scission of Al(CH₃)₃Br* into Al(CH₃)₃* and Br* on γ-TiAl(110) terminated by Al
functional: rev-vdW-DF2
remark: this method puts whole depositions too far uphill
energy of reaction with all species adsorbed separately: -0.28 eV

the reaction BBB* → B2* + B* on Ru(0001)
functional: optB88-vdW//rev-vdW-DF2
remark: not checked against measurements
energy of reaction with all species adsorbed separately: 0.34 eV

Al(C₂H₅)₂* + TaI₅* -> Al(C₂H₅)₂I* + TaI₄* on Al-terminated Al₃Ta (110)
functional: optB88-vdW//rev-vdW-DF2
remark: this method puts whole depositions too far uphill
energy of reaction with all species adsorbed separately: -1.59 eV

Ti(NH₂)I(a) → Ti(NH)I(a) + H(a) on TiN(100)-N/Ti
functional: r2SCAN+rVV10//rev-vdW-DF2
remark: this method puts whole depositions too far uphill
energy of reaction with all species adsorbed separately: 0.48 eV

I elimination from cyclo[CH(SiI₂)CHCHCHCH]* to give cyclo[CH(SiI)CHCHCHCH]* + I* on the Si-terminated (011) face of RhSi in the MnP structure (b < a < c)
functional: rev-vdW-DF2
remark: not checked against measurements
energy of reaction with all species adsorbed separately: 0.07 eV

elementary step *Al(CH₃)₃ + *RhCl(PF₃)₂ → *Al(CH₃)₃Cl + *Rh(PF₃)₂ on the Rh(211) surface
functional: rev-vdW-DF2
remark: this method puts whole depositions too far uphill; a bond is so stretched that an adsorbate may be little more than its pieces; a pose with a barely broken bond is lower
energy of reaction with all species adsorbed separately: 0.71 eV

CH₃CHC(a) → CH₂CHC(a) + H(a) on CoSi(100)-Co/Si
functional: optB88-vdW//rev-vdW-DF2
remark: not checked against measurements
energy of reaction with all species adsorbed separately: 0.20 eV

the reaction IrH* + H* → Ir* + H2* on Ir(111)
functional: optB88-vdW//rev-vdW-DF2
remark: this method puts whole depositions too far uphill
energy of reaction with all species adsorbed separately: 0.94 eV